First-principles data

| Compound | Space group | System | Theory | Change of the cell's net moment with one B atom added [μB] |
|---|---|---|---|---|
| RbAg3Al2 | Cmcm | boron interstitial defect | DFT (r2SCAN) | 0.00 |
| Hg2CdSe3 | Cc | boron interstitial defect | r2SCAN+rVV10 | 0.00 |
| YZrN2 | R-3m | boron interstitial defect | DFT (r2SCAN) | 0.00 |
| MgSi23 | Pm-3n | interstitial B | DFT (r2SCAN) | 0.00 |